Computed values

formula & system & theory & remark & infrared intensity gained (per cell, as that of one line of the same height) [km/mol] \\
\hline
clean (111) surface of iridium & gain peak (mostly the umbrella of CH3 bonded to Pt) in the infrared difference spectrum (after less before, reacting groups only, field normal to the surface, 20 cm-1 line width) of the step Pt(MeCp)Me3 → Pt(MeCp)Me2* + Me*, simulation cell of 1.0 nm² & r²SCAN+rVV10 & not checked against measurements; other bonds also changed, which the equation doesn't show; the product may have lower forms & 7.7 \\
(101) surface of α-cristobalite SiO$_2$ with 4.9 Q³ silanols/nm² & gain peak (mostly the O-H stretch of weakly hydrogen-bonded OH bonded to Si) in the infrared difference spectrum (after less before, reacting groups only, field normal to the surface, 20 cm-1 line width) of the step O-H* + Ru(EtCp)(dmpd) → O-Ru(dmpd)* + EtCpH (dmpd = 2,4-dimethylpentadienyl), simulation cell of 1.6 nm² & r²SCAN+rVV10 & not checked against measurements; the product may have lower forms & 220 \\
saturated AlN(10$\bar{1}$0) with one Al–OH bond per topmost Al and one N–H bond per topmost N & gain peak (mostly the symmetric C-H stretch of CH3 bonded to Si) in the infrared difference spectrum (after less before, reacting groups only, field normal to the surface, 20 cm-1 line width) of the step O-H* + SiMe3(NMe2) → O-SiMe3* + HNMe2, simulation cell of 0.9 nm² & r²SCAN+rVV10 & not checked against measurements; the product may have lower forms & 1.4 \\
amorphous InGaZnO$_4$ slab bearing 6.9 OH per square nanometer of surface & gain peak (mostly the bend of OH bonded to Si) in the infrared difference spectrum (after less before, reacting groups only, field normal to the surface, 20 cm-1 line width) of the step O-SiH3* + H2O → O-SiH2(OH)* + H2 (earlier: SiH3(NiPr2) binds at O-H and loses NiPr2 as HNiPr2), simulation cell of 1.2 nm² & r²SCAN+rVV10 & not checked against measurements; one small patch, and a learned potential made the glass; the product may have lower forms & 4.1 \\
hydroxylated α-Al2O3(0001), with 15.3 bridging OH per nm² & gain peak (mostly the rock of CH3 bonded to O) in the infrared difference spectrum (after less before, reacting groups only, field normal to the surface, 20 cm-1 line width) of the step O-H* + SiPh(OMe)3 → O-SiPh(OMe)2* + MeOH, 1.4 nm² cell & r²SCAN+rVV10 & not checked against measurements; the product may have lower forms & 11 \\
bare p(2x2) Ge(100) slab with buckled Ge–Ge dimers & gain peak (mostly the antisymmetric deformation of CH3 bonded to Si) in the infrared difference spectrum (after less before, reacting groups only, field normal to the surface, 20 cm-1 line width) of the step SiMe3(NMe2) → SiMe3* + NMe2*, simulation cell of 1.3 nm² & r²SCAN+rVV10 & not checked against measurements; the product may have lower forms & 5.3 \\
otherwise H-passivated (110) surface of Si & gain peak (mostly the Si-H stretch of SiH bonded to Ge) in the infrared difference spectrum (after less before, reacting groups only, field normal to the surface, 20 cm-1 line width) of the step SiH2Cl* → SiH* + HCl(g) (at two bonded surface atoms (Ge-SiH2Cl and Ge-H)), simulation cell of 1.3 nm² & r²SCAN+rVV10 & not checked against measurements; the product may have lower forms & 6.6 \\
β-Si3N4(0001) with 6.0 NH2 and 6.0 NH per nm² & gain peak (mostly the N-H stretch of weakly hydrogen-bonded NH bonded to two Si) in the infrared difference spectrum (after less before, reacting groups only, field normal to the surface, 20 cm-1 line width) of the step N-HfCl3* + N2H4 → N-HfCl2(NHNH2)* + HCl (earlier: HfCl4 binds at N-H and loses Cl as HCl), 1.5 nm² cell & r²SCAN+rVV10 & not checked against measurements; the product may have lower forms & 24 \\